Simulation summary

| Compound | Space group | Case | Method | Remark | Result |
|---|---|---|---|---|---|
| ordered BiSbSe0.5Te2.5 | - | neutral Se antisite on the Te site (next to 1 Bi and 2 Sb) in a sheet, 20-atom cell | DFT (PBE) | - | thickness between the outermost atoms 7.444 angstrom; average outward breathing displacement of the defect's nearest neighbours -0.027 angstrom; max. displacement of host atoms 0.048 angstrom |
| Hf3S5Se | - | substitutional As on the S site (site 1 of 2) in a sheet, 5% As | r2SCAN meta-GGA | - | thickness between the outermost atoms 3.100 angstrom; doped-site bond distance d_avg, averaged over the 3 nearest neighbours 2.671 angstrom; change in the in-plane area per atom -0.407 % |
| ordered Al0.5Ga0.5Te | - | substitutional Pb on the Ga site in a sheet, 20% Pb | r2SCAN meta-GGA | - | thickness between the outermost atoms 3.799 angstrom; doped-site bond distance d_avg, averaged over the 4 nearest neighbours 3.031 angstrom; change in the in-plane area per atom 2.885 % |
| C | - | B at a substitutional site in a sheet, 1.85% B | DFT (PBE) | - | thickness between the outermost atoms 0.000 angstrom; doped-site bond distance d_avg, averaged over the 3 nearest neighbours 1.489 angstrom; change in the in-plane area per atom 0.592 % |
| HfS6TaZr | - | neutral vacancy on the S sublattice (next to 1 Hf and 2 Ta) in a sheet, 27-atom cell | DFT (PBE) | - | thickness between the outermost atoms 3.216 angstrom; average outward breathing displacement of the defect's nearest neighbours 0.401 angstrom; max. displacement of host atoms 0.460 angstrom |
| Sb2Te3 | - | Si substituting for Sb in a sheet, 25% Si | DFT (PBE) | - | thickness between the outermost atoms 7.372 angstrom; doped-site bond distance d_avg, averaged over the 6 nearest neighbours 2.899 angstrom; change in the in-plane area per atom -4.697 % |
| ordered SnS1.5Se0.5 | - | neutral vacancy on the Se sublattice in a sheet, 36-atom cell | r2SCAN meta-GGA | - | thickness between the outermost atoms 3.562 angstrom; average outward breathing displacement of the defect's nearest neighbours 0.097 angstrom; max. displacement of host atoms 0.583 angstrom |
| PSi | - | neutral vacancy on the P sublattice (site 1 of 3) in a sheet, 36-atom cell | DFT (PBE) | - | thickness between the outermost atoms 4.796 angstrom; average outward breathing displacement of the defect's nearest neighbours -0.138 angstrom; max. displacement of host atoms 0.366 angstrom |
| Br2Pb | - | substitutional Sb on the Pb site in a sheet, 25% Sb | DFT (PBE) | - | thickness between the outermost atoms 3.633 angstrom; doped-site bond distance d_avg, averaged over the 6 nearest neighbours 3.105 angstrom; change in the in-plane area per atom 1.149 % |
| CdCl2 | - | neutral vacancy on the Cl sublattice in a sheet, under +0.8% of biaxial strain in its plane, 36-atom cell | DFT (PBEsol) | - | thickness between the outermost atoms 2.989 angstrom; average outward breathing displacement of the defect's nearest neighbours -0.055 angstrom; max. displacement of host atoms 0.151 angstrom |
| Cl2Pb | - | substitutional Te on the Cl site in a sheet, 12.5% Te | DFT (PBEsol) | - | thickness between the outermost atoms 3.597 angstrom; doped-site bond distance d_avg, averaged over the 3 nearest neighbours 3.119 angstrom; change in the in-plane area per atom -0.694 % |
| FeS2 | - | (001) surface slab, about 8 Å thick, with Te for the outermost S | DFT-LDA | doubtful | thickness between the outermost atoms 7.491 angstrom; nearest-neighbor distance between a substituted site and the rest of the film 2.423 angstrom |
| AlSb | - | neutral Al antisite on the Sb site in a sheet, 36-atom cell | DFT (PBEsol) | - | thickness between the outermost atoms 6.436 angstrom; average outward breathing displacement of the defect's nearest neighbours -0.136 angstrom; max. displacement of host atoms 0.255 angstrom |
| Sb2Se2Te | - | neutral Se vacancy (6-fold site) in a sheet, under -1.5% of biaxial strain in its plane, 35-atom cell | DFT (PBE) | - | thickness between the outermost atoms 7.288 angstrom; average outward breathing displacement of the defect's nearest neighbours -0.087 angstrom; max. displacement of host atoms 0.297 angstrom |
| ordered GeSe0.5Te0.5 | No. 11 | two-dimensional (2D) nanosheet, 2 layers | rev-vdW-DF2 | doubtful: the cells may differ in a second way, such as a distortion that only some of them made, so their differences needn't come from the stated change | thickness between the outermost atoms 20.50 angstrom; avg. interlayer spacing 11.77 angstrom |
| ordered In0.5Ga0.5Te | - | substitutional Ge on the Ga site in a sheet, 25% Ge | r2SCAN meta-GGA | - | thickness between the outermost atoms 5.295 angstrom; doped-site bond distance d_avg, averaged over the 4 nearest neighbours 2.770 angstrom; change in the in-plane area per atom 1.413 % |
| NbSe2 | - | substitutional P on the Se site in a sheet, under +0.5% of biaxial strain in its plane, 12.5% P | DFT (PBEsol) | - | thickness between the outermost atoms 3.435 angstrom; doped-site bond distance d_avg, averaged over the 3 nearest neighbours 2.412 angstrom; change in the in-plane area per atom 0.000 % |
| HfSe2 | - | neutral Hf vacancy in a sheet, 36-atom cell | DFT (PBEsol) | - | thickness between the outermost atoms 3.177 angstrom; average outward breathing displacement of the defect's nearest neighbours -0.013 angstrom; max. displacement of host atoms 0.082 angstrom |
| HfSeTe | - | neutral Hf vacancy in a sheet, under +4.8% of biaxial strain in its plane, 36-atom cell | DFT (PBE) | - | thickness between the outermost atoms 3.262 angstrom; average outward breathing displacement of the defect's nearest neighbours 0.231 angstrom; max. displacement of host atoms 0.413 angstrom |
| ordered MoSe0.25S0.75Te | - | neutral vacancy on the Mo sublattice (next to 3 S and 3 Te) in a sheet, 36-atom cell | DFT (PBEsol) | - | thickness between the outermost atoms 3.569 angstrom; average outward breathing displacement of the defect's nearest neighbours -0.002 angstrom; max. displacement of host atoms 0.092 angstrom |
| BiSb2ScTe6 | - | neutral vacancy on the Te sublattice (site 2 of 6) in a sheet, 20-atom cell | DFT (PBEsol) | - | thickness between the outermost atoms 7.254 angstrom; average outward breathing displacement of the defect's nearest neighbours -0.094 angstrom; max. displacement of host atoms 0.241 angstrom |
| Mo3SSe3Te2 | - | neutral vacancy on the Se sublattice (site 2 of 3) in a sheet, 27-atom cell | DFT (PBEsol) | - | thickness between the outermost atoms 3.679 angstrom; average outward breathing displacement of the defect's nearest neighbours -0.028 angstrom; max. displacement of host atoms 0.095 angstrom |
| Cd | - | (111) surface slab, about 13 Å thick | DFT (PBEsol) | doubtful | thickness between the outermost atoms 10.28 angstrom |
| MoS4Ta | - | substitutional P on the S site (next to 1 Mo and 2 Ta) in a sheet, 4.17% P | DFT (PBE) | - | thickness between the outermost atoms 3.175 angstrom; doped-site bond distance d_avg, averaged over the 3 nearest neighbours 2.448 angstrom; change in the in-plane area per atom -0.002 % |
| H2La | - | (111) surface slab, about 10 Å thick, with N for the outermost H | DFT (PBEsol) | - | thickness between the outermost atoms 7.826 angstrom; nearest-neighbor distance between a substituted site and the rest of the film 2.306 angstrom |
| OSn | - | substitutional F on the O site in a sheet, 12.5% F | DFT (PBEsol) | - | thickness between the outermost atoms 2.452 angstrom; doped-site bond distance d_avg, averaged over the 4 nearest neighbours 2.381 angstrom; change in the in-plane area per atom -0.382 % |
| MgCdCl4 | - | neutral Mg vacancy in a sheet, 24-atom cell | DFT (PBEsol) | - | thickness between the outermost atoms 3.003 angstrom; average outward breathing displacement of the defect's nearest neighbours 0.152 angstrom; max. displacement of host atoms 0.207 angstrom |
| ordered W0.5Mo0.5S1.5Se0.5 | - | substitutional Sc on the Mo site in a sheet, 16.7% Sc | r2SCAN meta-GGA | - | thickness between the outermost atoms 3.268 angstrom; doped-site bond distance d_avg, averaged over the 6 nearest neighbours 2.558 angstrom; change in the in-plane area per atom 2.701 % |
| MoS4Se2W2 | - | substitutional Fe on the W site (next to 6 S) in a sheet, 16.7% Fe | r2SCAN meta-GGA | - | thickness between the outermost atoms 3.396 angstrom; doped-site bond distance d_avg, averaged over the 6 nearest neighbours 2.305 angstrom; change in the in-plane area per atom 0.005 % |
| brucite-type FeH2O2 | - | two-dimensional (2D) nanosheet, 2 layers | r²SCAN+rVV10 | - | thickness between the outermost atoms 8.453 angstrom; avg. interlayer spacing 4.470 angstrom |
| TaWS4 | - | Cl substituting for S (next to 1 Ta and 2 W) in a sheet, 4.17% Cl | DFT (PBE) | - | thickness between the outermost atoms 3.203 angstrom; doped-site bond distance d_avg, averaged over the 3 nearest neighbours 2.529 angstrom; change in the in-plane area per atom -0.029 % |
| NbS4W | - | substitutional P on the S site (next to 1 Nb and 2 W) in a sheet, 6.25% P | DFT (PBEsol) | - | thickness between the outermost atoms 3.145 angstrom; doped-site bond distance d_avg, averaged over the 3 nearest neighbours 2.424 angstrom; change in the in-plane area per atom 0.094 % |